LDA predicts that the cubic titanium monocarbide(001) surface (10.8 Å thin film) (remark: doubtful: it includes the strain energy of another functional's geometry) has a surface energy of 2.20 J/m2. Experiment gives TiC (Fm-3m) a mean surface energy of 1.19 J/m² (polycrystal).
revPBE predicts that the Hg2PBr(11-20) surface (R3m) (4.3 Å thin film) has an ionization energy of 5.52 eV.